DFT results

Calculations on the reaction Co(NO)* → Co* + NO* on Si-terminated CoSi2(111) precovered with 2.7 Co per nm² (1.12 nm² cell) with r2SCAN+rVV10//rev-vdW-DF2 (remark: the same calculation in rev-vdW-DF2 missed its lab check on clean surfaces' barriers; may include the slab's own magnetism; the program warned about an electronic state) yield an activation energy from the adsorbed reactant of 1.68 eV and a reverse activation energy relative to the separately adsorbed products of 1.71 eV. With RPBE + transition-state theory with r2SCAN vibrations, we obtain for Si on Lu's site paired with one Lu vacancy in LuSi [Cmcm] (remark: the same calculation in r2SCAN missed its lab check on diffusion in compounds; its lowest form is 2 × Lu vacancy plus Si interstitial; a lower path may exist) a lg D of the migrating defect in the [001] direction (c axis), D in cm² s⁻¹, 300 °C of -15.8. With transition-state theory on r2SCAN+rVV10, we obtain for the reaction Hf(OtBu)4 → Hf(OtBu)3* + OtBu* (Hf(OtBu)4 = tetrakis(tert-butoxo)hafnium) at a full inhibitor layer of 3-hexyne (bound by hexyne → C6H9* + ½ H2; 3.2 per nm²) on clean Ru(0001) surface (1.57 nm² cell, gas at 10 Pa) (remark: not checked against measurements; from a constrained structure, not a true saddle; the inhibitors move aside, over an unknown barrier; with estimated vibrations) a log10 A (s⁻¹), reaction from the adsorbed state, 250 °C of 11.8 and a log10(k/s⁻¹) from the adsorbed state at 250 °C of -37.9. Calculations on a Cu interstitial in monoclinic ordered Hf₀.₅Zr₀.₅O₂ [P2₁] (an ordered alloy, with the pure elements as reservoirs) with rev-vdW-DF2 with HSE06 band edges (remark: a lower state may be missing; not checked against measurements) yield an E_form (E_F at midgap) of 3.28 eV and a favoured charge state with the Fermi energy at the middle of the band gap of 1 e. Calculations on the second intermediate in the aqueous cleavage of the Si-N bond of Si(NH2)(OH)2-NH2 (a cluster model of silicon nitride) by HF with H3O⁺ (3 further explicit waters, etchant at 1 mol/L, its parts already together, associative path; at this point: adduct) with ωB97M-V/SMD//B3LYP-D4 yield a bond order (Wiberg) of the Si–N linkage to the departing fragment of 0.46, a net atomic charge of the silicon centre from intrinsic atomic orbitals of 1.85 e and an IAO charge q(N) of the leaving atom of -0.77 e. With r2SCAN+rVV10, we obtain for wurtzite GaN co-doped with Be (16.7% of cation sites) and Ti (16.7% of cation sites) (stress-free, one quasi-random Ga32Be8Ti8N48 cell) (remark: not checked against measurements) a lattice constant a of 3.146 Å and a cell parameter c of 5.057 Å. Calculations on the displacement of 2 H₂O from [Ni(H₂O)₆]²⁺(aq) by C₂H₃O₃⁻(aq) to form [Ni(C₂H₃O₃)(H₂O)₄]⁺(aq) (ligand, in any protonation state: glycolate) with ωB97M-V/SMD//B3LYP-D4 with 12 explicit outer waters (remark: this method missed its lab check; the method's mean absolute error on like measurements is 1.8 log units) yield a log10 K_assoc at T = 25 °C of 7.2 and a standard Gibbs free energy change for the reaction at 25 °C of -41.3 kJ/mol. With RPBE + dilute-defect thermodynamics, we obtain for a missing Si atom in hexagonal Pd₂Si [P6̄2m] (the 1b Si site) (remark: not checked against measurements; the crystal distorts easily, so it may depend on the cell) an E_f,eff (low T, stoichiometric composition) of 1.60 eV. Calculations on AlCl₃ at the mono-Cl-terminated Si(111) surface, one Cl per topmost Si (coverage 0.87 per nm², intact) with CCSD(T)-corrected RPA+rSE//r2SCAN+rVV10 (remark: not checked against measurements; counts from the monomer, though the vapour can be largely dimers) yield an adsorption energy (negative if bound) of -0.34 eV. With HSE06, we obtain for the C–N complex (C_O–N_O) in quartz (SiO₂) [P3₂21] (charge 0, spin 1/2, about C1 symmetry, nucleus: N with 1 C at 1.45 Å and 2 Si at 1.75 to 1.76 Å, part of the defect, 1.45 Å from the atom with the most spin) a ¹⁴N principal hyperfine coupling constant (smallest in magnitude) of -4.42 MHz, an intermediate-magnitude principal value of the ¹⁴N hyperfine tensor of -4.85 MHz, a largest-magnitude principal value of the ¹⁴N hyperfine tensor of 24.1 MHz and a core contribution to A_iso(¹⁴N) of -8.99 MHz. With rev-vdW-DF2, we obtain for the reaction MoH2Cp2* + O* → MoH2(cyclo[CCHCHCHCH])(Cp)* + OH* on Mo(321) (remark: this method puts whole depositions too far uphill) a surface reaction energy ΔE, each adsorbate in its own cell of -0.70 eV. Calculations on perovskite (BaTiO₃)_8 containing 5 substitutional Ca at Ba positions (one quasi-random cell, stress-free, space group Pmm2, pseudocubic axes a ≤ b ≤ c) with PBEsol (remark: not checked against measurements; the perovskite cell's tilts and polarity may come from its cation order) yield an average cation–anion–cation bond angle between linked octahedra of 162.5 deg. With r2SCAN, we obtain for O interstitial in amorphous In-Ga-O (In:Ga = 3:1) (at a site where it rests at charge 0 as a peroxide ion, with O bonded to In at 2.20 Å, In at 2.24 Å, and O bonded to Ga at 1.89 Å, In at 2.14 Å) (remark: a learned potential made the glass; not checked against measurements, and a related check on crystals missed; a single hole may be bound too weakly; one site in one model) a (0/1−) thermodynamic transition level below the conduction band edge of 0.37 eV, a (1−/2−) thermodynamic transition level below the conduction band edge of 0.48 eV, a (0/1−) thermodynamic transition level above the valence band edge of 0.89 eV and a (1−/2−) thermodynamic transition level above the valence band edge of 0.78 eV. Calculations on a Zn atom (neighbours O at 1.91, 1.92 and 2.02 Å; H at 1.74 Å; nearest metal In at 3.12 Å; 1.74 Å from the defect) at an O vacancy holding one H (charge -1; as H on metal; the missing O was bonded to 3 In and 1 Zn; nearest metals Zn at 1.8 Å, In at 1.8 Å, In at 2.2 Å, Zn at 2.9 Å and In at 3.2 Å) in amorphous InZnO_x (In/Zn = 2/1) with HSE06 ΔSCF on r2SCAN geometries (remark: not checked against measurements; a learned potential made the glass; it may ionize in a larger cell; metals trap two of the electrons, and in HSE06 such forms are almost never as stable as charge +1; without the cell's charged background, about 0.2 eV higher per unit of positive charge) yield an E_B(Zn 2p) − ⟨E_B(Zn 2p, defect-free film)⟩ of 0.27 eV. With r2SCAN ΔSCF on r2SCAN+rVV10 geometries, we obtain for a Si atom (in SiH3; bonded to 3 H, and to O of the surface) of reacted trisilylamine (split into SiH3 (on O) and H6NSi2 (on Hf)) on bare monoclinic HfO2(-111) (coverage 0.76 per nm²) (remark: not checked against measurements; other products may be lower) a shift in Si 2p3/2 binding energy from that of Si bonded to 3 H and N in SiH₃(NSi₂H₆) vapor of -0.50 eV, an initial-state part of the Si 2p3/2 shift (relative to Si bonded to 3 H and N in gaseous SiH3(NSi2H6)) of 0.54 eV and a final-state (screening) part of the Si 2p3/2 shift (relative to Si bonded to 3 H and N in gaseous SiH3(NSi2H6)) of -1.04 eV. Calculations on the gas-phase reaction BCl2(dmp) → BCl2 + dmp (dmp: 3-dimethylaminopropyl) with a collision-limit estimate on CCSD(T)//PBE0-D3(BJ) (remark: not checked against measurements) yield a log10 of an upper bound on the high-pressure rate constant in s⁻¹ at 200 °C of -37.1, a log10 of an upper bound on the high-pressure rate constant in s⁻¹ at 300 °C of -26.8 and a log10 of an upper bound on the high-pressure rate constant in s⁻¹ at 400 °C of -19.6. With RPBE on rescaled r2SCAN geometries, we obtain for a free-standing (0001) slab, 0.21 nm thick, of hexagonal VSi₂ [P6₂22] (1 atomic layer) an electronic density of states at the Fermi energy, N(E_F) of 0.853 states/(eV atom). With harmonic transition-state theory on optB88-vdW//rev-vdW-DF2, we obtain for the loss of one H atom from adsorbed H₂O to the Rh(111) surface, leaving OH* and H*, at an oxygen precoverage of 7.9 atoms per nm² (1.01 nm² cell) (remark: the same calculation in rev-vdW-DF2 missed its lab check on clean surfaces' barriers; the layer rearranges into a higher form than its reference, and a lower one may exist; the barrier may be too high, as the path starts above the reactants' lowest state; the search may have missed a lower arrangement of the layer) a log₁₀ of the forward rate constant k_f (s⁻¹) at 200 °C of -7.5, a log₁₀ of the forward rate constant k_f (s⁻¹) at 300 °C of -4.0, a log₁₀ of the forward rate constant k_f (s⁻¹) at 400 °C of -1.4 and a log10 of the site-normalized backward rate constant in s⁻¹ at unit coverages, 300 °C of 5.1. Calculations on interstitial Sc in amorphous InGaZnO₄ (Fermi level at mid-gap) with HSE06 on r2SCAN geometries (remark: not checked against measurements; a learned potential made the glass) yield a q of the most stable charge state of 3 e. With r2SCAN, we obtain for a normal near-interfacial Si-Si bond (S added) in SiO₂-on-Si(001) model 2 (1.9 Å into the Si from interface 1) (remark: one site in one model; shallow levels aren't counted; the passivant doesn't stay bonded at the defect; the defect moves or rebonds away from this site) a q for all E_F within the Si band gap of 0.00 e. Calculations on the gas-phase oxidative addition of SiH₄ to Rh(CH₂CHCH₂)(CO) to form RhH(CH₂CHCH₂)(SiH₃)(CO) with CCSD(T)//ωB97X-D3(BJ) (remark: the same calculation in ωB97M-V missed its lab check on transition metals' reaction enthalpies; the bond is only partly broken in the product) yield an enthalpy of reaction at 298 K of -135.1 kJ/mol. Calculations on the reaction GeCl2(g) → GeCl2* (addition to dangling bonds; the Ge atom bridges the two sites) at two bonded surface atoms (bare Ge and bare Ge) on Si(110) with H termination away from the reaction site (1.25 nm² cell) with r2SCAN+rVV10 yield a ZPE shift of the forward reaction barrier, from the adsorbed state of 0.00 eV, a ΔE_ZPE of the TS with respect to the separated reactants of 0.02 eV and a change in the product's energy relative to the separated reactants on including ZPE of 0.05 eV. With HSE06, we obtain for a Si atom (bonded to 4 Si at 2.34 to 2.35 Å; 2.7 Å from the defect's centre; 7.2 Å into the Si from the Si/SiO2 interface at the channel's lower face) at interstitial H (charge -1; 7.4 Å into the Si from the Si/SiO2 interface at the channel's lower face) in a stack of (001) silicon with HfO₂ over an interlayer of SiO₂ (remark: one small model of the interface) a ground-state IAO charge of Si of 0.00 e. Calculations on AlN in the flat-layer P6_3/mmc-type hexagonal structure (planarity imposed), 4.17% of cation sites occupied by La (stress-free, one quasi-random Al46La2N48 cell) with HSE06 on r2SCAN+rVV10 geometries (remark: not checked against measurements) yield a ΔE_VBM with respect to the wurtzite phase (aligned at anion sites) of 0.84 eV and a CBM offset from the wurtzite phase with alignment at the anions of 0.19 eV.